Simulation summary

With r2SCAN, we obtain for MoRu2W [Cmmm] (keeping the WMoPt2 lattice) an electronic DOS in a window of about ±0.2 eV centered on the Fermi energy of 1.168 states/eV per atom, a mean magnitude of the group velocity on the Fermi surface of 4.467 10⁵ m/s, a ħω_p (directional average) of 8.503 eV and a direction-averaged ρλ of 4.531 10⁻¹⁶ Ω m².
Calculations on Al2InP2Sb [Cm] with PBEsol yield a bulk elastic modulus of 68 GPa.